DFT results

| compound | case | theory | remark | ΔE relative to the polar Pca2_1 film [meV per formula unit] |
|---|---|---|---|---|
| Sr-substituted Pbca HfO2 (antipolar orthorhombic), Sr/(all cations) = 6.25%, compensating O vacancy site fraction = 3.12% | εxx = εyy = 0% referred to the polar phase's (001) plane, this phase's own lowest-energy orientation, one SQS realization, Hf30Sr2O62 | DFT-LDA | not checked against measurements | -27.8 |
| Ba-doped monoclinic HfO2 (P21/c) with Ba on 6.25% of cation sites and charge-compensating vacancies on 3.12% of O sites | εxx = εyy = +2% referred to the polar phase's (001) plane, this phase's own lowest-energy orientation, one SQS realization, Hf30Ba2O62 | r2SCAN+rVV10 | not checked against measurements; the monoclinic phase is strongly distorted | -27.8 |
| antipolar orthorhombic (Pbca) HfO2 with Sc on 6.25% of the cation sites and compensating vacancies on 1.56% of the O sites | clamped to the polar phase's (001) plane at +1% biaxial strain, in its own lowest orientation, one quasi-random Hf30Sc2O63 cell | GGA-PBEsol | not checked against measurements | -17.0 |
| Al-doped monoclinic HfO2 (P21/c) with Al on 12.5% of cation sites and charge-compensating vacancies on 3.12% of O sites | εxx = εyy = 0% referred to the polar phase's (111) plane, this phase's own lowest-energy orientation, one SQS realization, Hf28Al4O62 | GGA-PBEsol | not checked against measurements; a more distorted form of the stress-free polar phase is lower | -21.3 |
| polar o-Hf0.5Zr0.5O2 with 6.25% of the cations replaced by Lu and 1.56% of the O sites left vacant as compensation | εxx = εyy = +2% referred to the polar phase's (001) plane, this phase's own lowest-energy orientation, one SQS realization, Hf15Zr15Lu2O63 | DFT-LDA | not checked against measurements | -13.4 |
| Hf0.5Zr0.5O2 in the monoclinic P21/c structure with 1.56% O-site vacancies, uncompensated | εxx = εyy = 0% referred to the polar phase's (111) plane, this phase's own lowest-energy orientation, one SQS realization, Hf16Zr16O63 | GGA-PBEsol | not checked against measurements; the monoclinic phase is strongly distorted | 41.5 |
| Nd-substituted Pbca HfO2 (antipolar orthorhombic), Nd/(all cations) = 6.25%, compensating O vacancy site fraction = 1.56% | εxx = εyy = -2% referred to the polar phase's (001) plane, this phase's own lowest-energy orientation, one SQS realization, Hf30Nd2O63 | GGA-PBEsol | not checked against measurements | -38.5 |
| polar orthorhombic (Pca21) ZrO2 with Ga on 6.25% of the cation sites and compensating vacancies on 1.56% of the O sites | clamped to the polar phase's (001) plane at -3% biaxial strain, in its own lowest orientation, one quasi-random Zr30Ga2O63 cell | HSE06 on r2SCAN+rVV10 geometries | not checked against measurements | -54.4 |
| t-phase HfO2 (P42/nmc) with 6.25% Lu (cation-site basis) and 1.56% compensating O vacancies (O-site basis) | εxx = εyy = 0% referred to the polar phase's (111) plane, this phase's own lowest-energy orientation, one SQS realization, Hf30Lu2O63 | r²SCAN | the same calculation in r2SCAN+rVV10 missed its lab check | 47.5 |
| Be-doped monoclinic Hf0.5Zr0.5O2 (P21/c) with Be on 3.12% of cation sites and charge-compensating vacancies on 1.56% of O sites | εxx = εyy = -2% referred to the polar phase's (111) plane, this phase's own lowest-energy orientation, one SQS realization, Zr16Hf15BeO63 | DFT-LDA | not checked against measurements; the monoclinic phase is strongly distorted | 8.7 |
| undoped tetragonal ZrO2 (P42/nmc) with charge-uncompensated vacancies on 3.12% of O sites | pseudomorphic to the polar phase's (001) plane biaxially strained by 0%, adopting its own minimum-energy orientation, Zr32O62 cell | HSE06 on r2SCAN+rVV10 geometries | the same calculation in r2SCAN+rVV10 missed its lab check | 29.9 |
| Sr-substituted Pbca ZrO2 (antipolar orthorhombic), Sr/(all cations) = 6.25%, compensating O vacancy site fraction = 3.12% | εxx = εyy = 0% referred to the polar phase's (111) plane, this phase's own lowest-energy orientation, one SQS realization, Zr30Sr2O62 | r²SCAN | not checked against measurements | -18.7 |